DFT results

Within DFT (PBE), the (11-20) surface of CoFe [P-6m2, #187] (film thickness 7.4 Å) (remark: doubtful) is found to have a surface energy per unit area of 3.33 J m⁻².
A two-dimensional crystal of BiSbTe<sub>3</sub> [R3m, #160] (1-layer) was studied in PBE+D3(BJ) (remark: doubtful), where its conduction band minimum below the vacuum level equals 4.28 eV.
A sheet of 4H-NbSe2 [P-6m2] (5 layers) was studied in optB88-vdW, where its density of states N(E) averaged over approximately E<sub>F</sub> ± 0.2 eV equals 0.888 states/eV per atom.
ordered Sn<sub>0.75</sub>Ge<sub>0.25</sub>F<sub>2</sub> [C2, #5] was studied in DFT (PBE), where its calculated bandgap equals 3.28 eV.
Within DFT (PBEsol), Hf substituting for Nb in A15 Nb3Al [Pm-3n] (1 in 24) is found to have a density of states N(E) averaged over approximately E<sub>F</sub> ± 0.4 eV of 1.227 states/eV per atom.
A neutral Cu interstitial defect in ordered Hf<sub>0.25</sub>Zr<sub>0.75</sub>O<sub>2</sub> [Pmm2, #25] (24 atoms per supercell) was studied in DFT (PBE), where its total spin magnetic moment of the cell equals 1 μB and its largest local spin magnetic moment μ<sub>spin</sub> equals 0.070 μB.
A neutral Ti-on-Ta antisite in TiTaAgAl3 [Amm2] (36-atom cell, from the pure elements) was studied in SevenNet-l3i5 (machine-learned potential), where its formation energy equals -0.87 eV.
The (001) surface of diamond cubic Si [Fd-3m, #227] (4.1 Å thick hydrogen-passivated film) was studied in SCAN, where its ionisation energy equals 5.91 eV.
Within RPBE, a thin (110)-oriented layer of KCl (thickness ≈ 11 Å) is found to have a conduction band minimum below the vacuum level of 1.40 eV.
Hf substituting for Zr in rock-salt ZrN [Fm-3m] (1 in 16) was studied in DFT (PBE), where its lattice parameter along the a axis equals 4.593 Å, its average distance from the dopant site to its 6 nearest neighbors equals 2.259 Å and its atomic volume change ΔΩ/Ω<sub>0</sub> equals -0.192 %.
Within MACE-MPA-0 (machine-learned potential), a neutral Al vacancy (next to 4 Al, 4 Co, 4 Ni and 2 Ti) in TiCoNi2Al2 [Amm2] (24-atom cell, from the pure elements) is found to have a formation energy of 2.61 eV.
The (110) surface of CsCl-type RbBr [Pm-3m] (11.5 Å film) was studied in PBE0@PBE, where its conduction band minimum below the vacuum level equals 0.92 eV.
In<sub>2</sub>AlN<sub>3</sub> [Cmc2<sub>1</sub>, #36] was studied in PET-OMat-S (machine-learned potential), where its mean atomic volume equals 14.0 Å³ per atom.
Within DFT (LDA), InAlAsP [Pmn2<sub>1</sub>, #31] is found to have a ΔH<sub>f</sub> of -0.37 eV/atom.
Within DFT (PBEsol), the (010) surface of alpha-V<sub>2</sub>O<sub>5</sub> (film thickness 5.8 Å) is found to have a conduction band minimum below the vacuum level of 5.07 eV. Experimentally, V2O5 (Pmmn) has an electron affinity of 6.46 eV.
Within MS2, a neutral La antisite on the Al site in LaAlSi [I4<sub>1</sub>md, #109] (30 atoms per supercell) is found to have a calculated E<sub>LUMO</sub> − E<sub>HOMO</sub> of 0.000 eV.
Hf9Si9C16P2 [Cm] (middle pair) was studied in DFT (r2SCAN), where its minimum distance between the two phosphorus atoms equals 4.668 Å.
A P substitutional on Si (site 4 of 5) in 15R-SiC (1/20 substitution) was studied in MACE-MPA-0 (machine-learned potential), where its substitution energy E<sub>sub</sub> equals 1.28 eV.
Within PBE+D3(BJ), CaH<sub>4</sub>CdO<sub>4</sub> [P2/m, #10] (remark: doubtful) is found to have a hole effective mass (harmonic mean over directions) of 1.232 mₑ.
PtNi2Cu2Al5 [P3m1] was studied in SevenNet-l3i5 (machine-learned potential), where its Voigt–Reuss–Hill shear modulus equals 36.94 GPa, its Hill-averaged Young's modulus equals 101.5 GPa, its C<sub>11</sub> equals 191.0 GPa, its C<sub>12</sub> equals 107.7 GPa, its C<sub>13</sub> equals 100.9 GPa and its C<sub>33</sub> equals 212.1 GPa.
Ta<sub>4</sub>N<sub>4</sub>Se<sub>3</sub>S [I4mm, #107] was studied in DFT (PBEsol), where its bulk modulus equals 204 GPa.
A F substitutional on H in BaGa<sub>2</sub>H<sub>2</sub> [P-3m1, #164] (1/12 substitution) was studied in DFT (r2SCAN), where its density of states N(E) averaged over approximately E<sub>F</sub> ± 0.4 eV equals 0.062 states/eV per atom.
Within DFT (PBE), defect chalcopyrite Hg2SnSe4 [I-4] is found to have a lattice parameter along the a axis of 5.929 Å and a unit-cell parameter c of 11.98 Å. Experimentally, it has a = 5.779 Å (thiogallate (defect chalcopyrite)).
Within PBE+D2, the (10-10) surface of hexagonal LiI (film thickness 7.9 Å) (remark: doubtful: it includes the strain energy of another functional's geometry) is found to have a surface energy per unit area of 0.23 J m⁻².
Within DFT (PBEsol), the (0001) surface of 4H-Ag [P6<sub>3</sub>/mmc, #194] (film thickness 16.4 Å) is found to have a surface energy per unit area of 1.00 J m⁻². As measured, Ag (Fm-3m) has a mean surface energy of 1.14 J/m².
Within DFT (PBEsol), luzonite-type In<sub>0.25</sub>Ga<sub>0.75</sub>P is found to have an excess enthalpy over a mechanical mixture of F-43m InP and F-43m GaP of 20.48 meV per atom.
MnNiSeTe [P3m1] was studied in DFT (PBE) (remark: doubtful), where its lattice parameter along the a axis equals 3.895 Å and its unit-cell parameter c equals 5.737 Å.
The (010) surface of CdBiS2Br [C2/m] (4.0 Å film) was studied in DFT (r2SCAN), where its surface energy per unit area equals 0.23 J m⁻².
Within DFT (r2SCAN), a neutral Si vacancy in GeSi<sub>2</sub>C<sub>2</sub>Sn [I-4m2, #119] (30 atoms per supercell) is found to have a density of states N(E) averaged over approximately E<sub>F</sub> ± 0.4 eV of 0.161 states/eV per atom.
Within DFT (PBEsol), the (110) surface of ScAg2Al [Fm-3m] (9.2 Å film) is found to have a density of states N(E) averaged over approximately E<sub>F</sub> ± 0.2 eV of 0.548 states/eV per atom.
A neutral Si antisite on the Ge site in ordered Si<sub>0.5</sub>Ge<sub>0.5</sub> [Pmma, #51] (supercell size: 32 atoms, chemical potential limit: Si-rich) was studied in MACE-MPA-0 (machine-learned potential), where its formation energy equals 0.03 eV.
Within DFT (r2SCAN), a Zn substitutional on Ga (site 2 of 5) in Ga<sub>5</sub>AlAs<sub>6</sub> [P3m1, #156] (1/15 substitution) (remark: doubtful: it includes the strain energy of another functional's geometry) is found to have a substitution energy E<sub>sub</sub> of 0.78 eV.